Simulation summary

Task: estimate the r2SCAN-D4//PBE0-D3(BJ) result for the gas-phase reaction SiMe3(OEt) + H2O → SiMe2(OH)(OEt) + CH4.
Answer: molar enthalpy of reaction, Δ_rH_m, at 298 K -116.6 kJ mol⁻¹